Computed values

Nb$_2$CS MAX phase [P6$_3$/mmc, #194], partner: Al(001) | DFT (r2SCAN) | work of adhesion to Al(001) by r2SCAN 0.80 J/m² | wetting ratio with Al(001) by r2SCAN 0.37 | energy of the interface with Al(001) by r2SCAN 1.28 J/m²
HfNbS [Pnma, #62], partner: Al(001), face: (0 1 0) | DFT (r2SCAN) | work of adhesion to Al(001) by r2SCAN 2.04 J/m² | wetting ratio with Al(001) by r2SCAN 0.95 | energy of the interface with Al(001) by r2SCAN 0.76 J/m²